Computed values

Formula	Space group	System	Functional	Remark	Result
MoCo7	P-6m2	-	r2SCAN	doubtful	lowest Γ-point phonon frequency excluding acoustic modes (imaginary reported as negative) 115.6 cm^-1
Sr2YInTe4	#10	-	PET-OMat-S (machine-learned potential)	-	G_H 19.91 GPa; VRH-averaged elastic modulus E 49.37 GPa; isotropic Poisson ratio (VRH) 0.240; longitudinal wave velocity of the polycrystalline aggregate 3.355 km/s; transverse wave speed c_T in a polycrystalline solid 1.962 km/s; θ_D from elastic constants 196.7 K
Y4Sb3S	#25	+1.5% equibiaxial strain in (100)	PBEsol	-	density of states within about 0.2 eV of the Fermi energy 0.374 states/eV per atom; strain energy 4.645 meV per atom; direction-averaged in-plane stress σ_ip (positive for tension) 1.834 GPa
C28H12F4N4O2S2	P-1	-	r2SCAN+D3(BJ)-ATM	doubtful	orientationally averaged effective hole mass (harmonic average) 1.729 m_e
Ba5Ga5Cd	#187	-	N12	-	atomic volume 30.7 Å³ per atom
C4H5BrN2O	#2	-3% equibiaxial strain in (001)	HSE06+D3	-	calculated smallest direct gap 5.172 eV
Ba2BiNbO6	#12	-	r2SCAN	-	electron effective mass m* 0.49 m_e
Sr2CaBi2	Cmc21	+1% biaxial strain in the (001) plane	HSE06	-	calculated smallest direct gap 0.593 eV
Mg4YSe5	#139	-	HSE06	-	calculated band-gap energy 0.00 eV
Ti5Al2C3	#166	-1% equibiaxial strain in (11-20)	HSE12	-	calculated band-gap energy 0.00 eV
ZrGeSi2O8	#143	-	r2SCAN	-	crystal density 2.576 g cm⁻³; average nearest-neighbor distance ⟨d_NN⟩ 1.653 angstrom; a-axis lattice constant 5.279 angstrom; cell length c 9.294 angstrom; mean distance between the zirconium site and the 4 closest atoms 1.952 angstrom
Mn2B	Fddd	-	WC	-	density of states within about 0.4 eV of the Fermi energy 0.976 states/eV per atom